Calculated properties

* reaction Ru(Me-amd)2(CO)2* → Ru(CH3NC(CH3)NCH2)(Me-amd)(CO)2* + H* on Ru(10-15) precovered with 5.9 Si per nm², 1.69 nm² cell, Me-amd: N,N'-dimethylacetamidinate: harmonic transition-state theory on r²SCAN+rVV10//rev-vdW-DF2 (remark: the same calculation in rev-vdW-DF2 missed its lab check on clean surfaces' barriers; may be too fast, as any rise to the separated fragments isn't counted) log10 of the reaction probability per collision from the gas (300 °C) 0.0
* reaction MoH2Cp2* → MoHCp2* + H* on Mo(321) precovered with 6.6 CO per nm², 1.67 nm² of surface per periodic cell: harmonic transition-state theory on rev-vdW-DF2 (remark: this method missed its lab check on clean surfaces' barriers; may be too fast, as any rise to the separated fragments isn't counted) log10 of the reaction probability per collision from the gas (300 °C, if the layer doesn't block it) 0.0